The initial uptake of MoO2Br2 after the inhibitor aniline (100 Pa; a full layer wherever it stays) on bare Mo(110) versus amorphous SiO2 with 4.1 OH per nm² (precursor at 10 Pa) was studied in transition-state theory on r²SCAN+rVV10 (no better than guessing on published processes) (remark: this method missed its lab check on sticking probabilities; first steps on ideal surfaces, not a film's selectivity; one patch of a glass that a learned potential made; the limits are for a further step that takes 1 s or no time; the slab has a lower form; this approach missed its lab check on selectivity), where its lower bound on log10 of the ratio of uptake rates, Mo(110) to SiO2, at 250 °C equals -8.7, its lower bound on log10 of the ratio of uptake rates, Mo(110) to SiO2, at 400 °C equals -6.8, its lower bound on log10 of the ratio of uptake rates, Mo(110) to SiO2, at 550 °C equals -5.5, its maximum log10 ratio of uptake rates, Mo(110) over SiO2, at 250 °C (upper bound) equals -6.2, its maximum log10 ratio of uptake rates, Mo(110) over SiO2, at 400 °C (upper bound) equals -4.8 and its maximum log10 ratio of uptake rates, Mo(110) over SiO2, at 550 °C (upper bound) equals -4.0.